| Crystal | Space group | Theory | Result |
|---|---|---|---|
| CaLa2Zn8 | No. 71 | r²SCAN+rVV10 | crystal elongation from the Wulff construction 1.02; flatness of the equilibrium crystal shape 1.047; percentage area of the main crystallographic form in the equilibrium habit 27 %; weighted surface energy of the Wulff shape 1.15 J m⁻²; formation energy of a 5 nm nanoparticle -0.128 eV per atom; Wadell sphericity of the Wulff polyhedron 0.96 |
| La5In3 | No. 140 | r²SCAN+rVV10 | crystal elongation from the Wulff construction 1; flatness of the equilibrium crystal shape 1.072; percentage area of the main crystallographic form in the equilibrium habit 37 %; weighted surface energy of the Wulff shape 0.99 J m⁻²; formation energy of a 5 nm nanoparticle -0.296 eV per atom; Wadell sphericity of the Wulff polyhedron 0.97 |
| LiSmCu2P2 | No. 164 | r²SCAN | crystal elongation from the Wulff construction 1; flatness of the equilibrium crystal shape 1.52; percentage area of the main crystallographic form in the equilibrium habit 48 %; weighted surface energy of the Wulff shape 0.81 J m⁻²; formation energy of a 5 nm nanoparticle -0.805 eV per atom; Wadell sphericity of the Wulff polyhedron 0.85 |
| Bi5Cu4S10 | No. 12 | r²SCAN+rVV10 | crystal elongation from the Wulff construction 1.06; flatness of the equilibrium crystal shape 1.23; percentage area of the main crystallographic form in the equilibrium habit 29 %; weighted surface energy of the Wulff shape 0.50 J m⁻²; formation energy of a 5 nm nanoparticle -0.292 eV per atom; Wadell sphericity of the Wulff polyhedron 0.91 |
| TaVMo2B4 | No. 38 | r²SCAN | crystal elongation from the Wulff construction 1.06; flatness of the equilibrium crystal shape 1.01; percentage area of the main crystallographic form in the equilibrium habit 51 %; weighted surface energy of the Wulff shape 3.165 J m⁻²; formation energy of a 5 nm nanoparticle -0.453 eV per atom; Wadell sphericity of the Wulff polyhedron 0.94 |
| Sc5MgAl4 | P4/mmm | r²SCAN | crystal elongation from the Wulff construction 1; flatness of the equilibrium crystal shape 1.18; percentage area of the main crystallographic form in the equilibrium habit 43 %; weighted surface energy of the Wulff shape 1.344 J m⁻²; formation energy of a 5 nm nanoparticle -0.181 eV per atom; Wadell sphericity of the Wulff polyhedron 0.94 |
| TiAuAl | No. 194 | r²SCAN | crystal elongation from the Wulff construction 1; flatness of the equilibrium crystal shape 1.16; weighted surface energy of the Wulff shape 1.59 J m⁻²; formation energy of a 5 nm nanoparticle -0.348 eV per atom; Wadell sphericity of the Wulff polyhedron 0.94 |
| ScZr4N4 | I4/m | r²SCAN | crystal elongation from the Wulff construction 1; flatness of the equilibrium crystal shape 1.03; percentage area of the main crystallographic form in the equilibrium habit 59.6 %; weighted surface energy of the Wulff shape 1.61 J m⁻²; formation energy of a 5 nm nanoparticle -1.589 eV per atom; Wadell sphericity of the Wulff polyhedron 0.82 |
| Zr3AlO | No. 63 | r²SCAN | crystal elongation from the Wulff construction 1.08; flatness of the equilibrium crystal shape 1.08; percentage area of the main crystallographic form in the equilibrium habit 26 %; weighted surface energy of the Wulff shape 1.774 J m⁻²; formation energy of a 5 nm nanoparticle -1.175 eV per atom; Wadell sphericity of the Wulff polyhedron 0.95 |
| Rb2MoO4 | No. 12 | r²SCAN | crystal elongation from the Wulff construction 1.23; flatness of the equilibrium crystal shape 1.126; percentage area of the main crystallographic form in the equilibrium habit 27 %; weighted surface energy of the Wulff shape 0.24 J m⁻²; formation energy of a 5 nm nanoparticle -2.235 eV per atom; Wadell sphericity of the Wulff polyhedron 0.91 |
| Sb10Se3 | No. 166 | r²SCAN+D4 | crystal elongation from the Wulff construction 1; flatness of the equilibrium crystal shape 2.18; percentage area of the main crystallographic form in the equilibrium habit 51 %; weighted surface energy of the Wulff shape 0.31 J m⁻²; formation energy of a 5 nm nanoparticle -0.002 eV per atom |
| Hf4TaRu5 | No. 123 | r²SCAN | crystal elongation from the Wulff construction 1.02; flatness of the equilibrium crystal shape 1; percentage area of the main crystallographic form in the equilibrium habit 39 %; weighted surface energy of the Wulff shape 2.45 J m⁻²; formation energy of a 5 nm nanoparticle -0.436 eV per atom; Wadell sphericity of the Wulff polyhedron 0.94 |